1. Ge7SSe2Te4 [Cm], neutral antisite Ge on the Te sublattice (site 4 of 4), 42-atom host supercell, chemical potentials taken from the elemental phases: r²SCAN E_form 1.47 eV
2. BaMg2 [P6_3/mmc], neutral Mg monovacancy (12-fold site), Ba-rich environment, 36 atoms per supercell: PET-OMat-S (machine-learned potential) E_form 0.54 eV
3. SrIrIn2Ga2 [Pmma], neutral native Ir interstitial, 24-atom host supercell, chemical potentials taken from the elemental phases: GGA-PBEsol E_form 0.68 eV
4. HfNi6Si4 [P-6m2], neutral H interstitial, 33-atom host supercell, chemical potentials taken from the elemental phases: HSE06 (remark: doubtful: it includes the strain energy of another functional's geometry) E_form 0.61 eV
5. Y6ScGaN8 [R-3m], neutral H interstitial, 48-atom cell, from the pure elements: PET-OMat-S (machine-learned potential) E_form 0.07 eV
6. LaPbSbO6 [P312], neutral Cu interstitial, 27-atom host supercell, chemical potentials taken from the elemental phases: GGA-PBEsol E_form 1.45 eV
7. Cd7ZnS5Se3 [P3m1], neutral S-on-Se antisite (site 3 of 3), 48-atom cell, from the pure elements: r²SCAN E_form -0.24 eV
8. Cr2Ti3NbN6 [P3m1], neutral O interstitial, 48-atom host supercell, chemical potentials taken from the elemental phases: OFR2 (remark: doubtful: it includes the strain energy of another functional's geometry) E_form 1.93 eV
9. MgLa2CBi [P4/mmm], neutral antisite C on the Bi sublattice, 40-atom host supercell, chemical potentials taken from the elemental phases: AM05 (remark: doubtful: it includes the strain energy of another functional's geometry) E_form 5.19 eV
10. Y8Sn5Bi [I-4], neutral antisite Y on the Sn sublattice (site 2 of 2), 28-atom host supercell, chemical potentials taken from the elemental phases: SCAN (remark: doubtful: it includes the strain energy of another functional's geometry) E_form 4.01 eV
11. Cd5Zn3S6Te2 [R3m], neutral S monovacancy (site 5 of 6), 48-atom host supercell, chemical potentials taken from the elemental phases: r²SCAN E_form 2.85 eV
12. Ru3PdAl4 [Pmmm], neutral antisite Pd on the Al sublattice (next to 6 Al, 2 Pd and 6 Ru), 32-atom host supercell, chemical potentials taken from the elemental phases: PET-MAD-S 1.6 (machine-learned potential) E_form 2.74 eV
13. Nb3WVC5 [R3m], neutral Nb monovacancy (site 2 of 3), 40-atom host supercell, chemical potentials taken from the elemental phases: r2SCAN-L (remark: doubtful: it includes the strain energy of another functional's geometry) E_form 3.75 eV
14. ZrV6Sn4 [C2/m], neutral V-on-Sn antisite (10-fold site), 33-atom cell, from the pure elements: HSE06 (remark: doubtful: it includes the strain energy of another functional's geometry) E_form 1.97 eV
15. Cs2LuAgCl6 [Fm-3m], neutral antisite Cs on the Ag sublattice, 40-atom host supercell, chemical potentials taken from the elemental phases: GGA-PBEsol E_form -1.80 eV
16. La3SeO3 [R-3], neutral O monovacancy, 28-atom host supercell, chemical potentials taken from the elemental phases: WC (remark: doubtful: it includes the strain energy of another functional's geometry) E_form 6.41 eV
17. Mg2HgZnTe4 [P3m1], neutral Zn monovacancy, 32-atom host supercell, chemical potentials taken from the elemental phases: LDA (remark: doubtful: it includes the strain energy of another functional's geometry) E_form 2.58 eV
18. Hg4SSe2Te [I-42m], neutral antisite Se on the S sublattice, 32-atom host supercell, chemical potentials taken from the elemental phases: r2SCAN+SOC (remark: doubtful: it includes the strain energy of another functional's geometry) E_form -0.08 eV
19. CaMg2Rh [Cmcm], neutral Mg monovacancy, 32-atom host supercell, chemical potentials taken from the elemental phases: HSE06 (remark: doubtful: it includes the strain energy of another functional's geometry) E_form 1.70 eV
20. SrMgPt2Zn [I-4m2], neutral antisite Zn on the Pt sublattice, 25-atom host supercell, chemical potentials taken from the elemental phases: optB88-vdW (remark: doubtful: it includes the strain energy of another functional's geometry) E_form 1.32 eV
21. Ti4Pt4Ge3Si [R3m], neutral Ge monovacancy (site 3 of 3), 36-atom host supercell, chemical potentials taken from the elemental phases: r²SCAN E_form 4.16 eV
22. Ca2FeIr4Ge3 [P-4m2], neutral native Ge interstitial, 30-atom host supercell, chemical potentials taken from the elemental phases: MACE-MPA-0 (machine-learned potential) (remark: not the ground state) E_form 1.29 eV
23. V6CrGe [Pm-3], neutral Cr vacancy, 32-atom cell, from the pure elements: r²SCAN E_form 2.60 eV
24. TaV2Si6 [C222], neutral V vacancy, 36-atom cell, from the pure elements: r2SCAN+SOC (remark: doubtful: it includes the strain energy of another functional's geometry) E_form 3.48 eV
25. Mg3RhCu2 [P-3m1], neutral O interstitial, 36-atom cell, from the pure elements: r2SCAN+D3(BJ)-ATM (remark: doubtful: it includes the strain energy of another functional's geometry) E_form -3.29 eV
26. CdHg7S3Te5 [P1], neutral Hg monovacancy (site 4 of 7), 32-atom host supercell, chemical potentials taken from the elemental phases: r²SCAN E_form 1.74 eV
27. KB2TaO6 [Pmn2_1], neutral K monovacancy, 40-atom host supercell, chemical potentials taken from the elemental phases: GGA-PBEsol E_form 4.95 eV
28. YAgAl [P-6m2], neutral antisite Y on the Ag sublattice, 36-atom host supercell, chemical potentials taken from the elemental phases: rev-vdW-DF2 (remark: doubtful: it includes the strain energy of another functional's geometry) E_form 1.45 eV
29. Al5PSb4 [Imm2], neutral antisite Sb on the P sublattice, 70-atom host supercell, chemical potentials taken from the elemental phases: GGA-PBEsol E_form 0.70 eV
30. TlSbSe2 [P1], neutral antisite Sb on the Tl sublattice (site 1 of 2), 32-atom host supercell, chemical potentials taken from the elemental phases: PET-MAD-S 1.6 (machine-learned potential) E_form 1.56 eV
31. La3ScSn12 [P4/mmm], neutral C interstitial, 32-atom host supercell, chemical potentials taken from the elemental phases: r2SCAN+SOC (remark: doubtful: it includes the strain energy of another functional's geometry) E_form 2.13 eV
32. Sc4HfNi5 [P4/mmm], neutral Hf monovacancy, 40-atom host supercell, chemical potentials taken from the elemental phases: N12 (remark: doubtful: it includes the strain energy of another functional's geometry) E_form 3.06 eV